compound	symmetry	method	remark	highest-frequency Γ mode without LO–TO splitting [1/cm]
InSbSSe₂	P3m1, no. 156	r2SCAN+D3(BJ)	without LO-TO splitting	232
W₃Ta₂Mo	Cmm2, no. 35	PET-OMAD-S (machine-learned potential)	without LO-TO splitting	221